crystal  system  functional  remark  result
non-crystalline InGaZnO₄  O atom (neighbours Ga at 1.81 Å (which has 4 O), In at 2.16 Å (6 O), In at 2.26 Å (6 O); 3.22 Å from the defect) at an O vacancy with one H 3.5 Å away (charge 0; as H on metal; the missing O was bonded to 1 In, 1 Ga and 2 Zn; the metals nearest to the vacant site are Zn at 1.6 Å, Ga at 2.1 Å, Zn at 2.2 Å, Zn at 2.2 Å and Zn at 3.6 Å)  HSE06 on r²SCAN geometries  a learned potential made the glass; this form is never the stable one in HSE06  s-orbital spin population in the atom's PAW sphere 0.002 electrons; α minus β p-electron population in the atom's PAW sphere 0.052 electrons
amorphous GaZnO_x (Ga/Zn = 2/1)  Zn atom (neighbours O at 1.88, 1.88 and 1.91 Å; nearest metal Ga at 2.75 Å; 1.91 Å from the defect) at an O vacancy (charge +1; the missing O was bonded to 2 Ga and 1 Zn; nearest metals Ga at 1.8 Å, Zn at 1.9 Å, Ga at 2.2 Å, Ga at 2.7 Å and Zn at 3.3 Å)  r2SCAN meta-GGA  a learned potential made the glass; this form is never the stable one in HSE06  s-orbital spin population in the atom's PAW sphere 0.010 electrons; α minus β p-electron population in the atom's PAW sphere 0.031 electrons; d component of the site-projected spin magnetisation (PAW sphere) 0.025 electrons